non-crystalline HfO2 carrying 6.7 OH per nm² of surface, surface Hf atom (bonded to 6 O, and to S of the adsorbate; 3.3 Å below the adsorbate-free surface's top heavy atom) beside intact adsorbed PhSH, adsorption density 0.84 nm⁻² | HSE06 ΔSCF on r²SCAN+rVV10 geometries (remark: its lab check passed, but had no case like this; one small patch, and a learned potential made the glass; its calibration, in a metal, may not carry over; less sure for a transition metal in a compound) | core-level Hf 4f7/2 binding energy (from the vacuum level of the adsorbate-free surface, calibrated to one measured line): 20.76 eV